Simulation summary

Task: estimate the DFT-PBEsol result for BaMgSe<sub>2</sub> [P6<sub>3</sub>/mmc].
Answer: hole mass (harmonic mean over directions) 0.324 m_e, shear modulus (Hill average) 23.87 GPa, Young's modulus (Hill average) 61.61 GPa, elastic constant C11 73.70 GPa and elastic constant C12 36.38 GPa

Q: What does DFT-PBEsol give for La<sub>2</sub>S<sub>2</sub>Se [Immm]?
A: The hole mass (harmonic mean over directions) is 0.640 m_e, the shear modulus (Hill average) is 14.77 GPa, the Young's modulus (Hill average) is 40.40 GPa, the Poisson's ratio (Hill average) is 0.368 and the longitudinal speed of sound in a polycrystal is 4.033 km/s.

Task: estimate the DFT-r2SCAN result for RbMg<sub>4</sub>Sb<sub>3</sub> [P4/mmm].
Answer: hole mass (harmonic mean over directions) 0.557 m_e

Task: estimate the DFT-PBEsol result for BaK<sub>2</sub>SnS<sub>2</sub>Se<sub>2</sub> [C2] (remark: doubtful).
Answer: hole mass (harmonic mean over directions) 0.804 m_e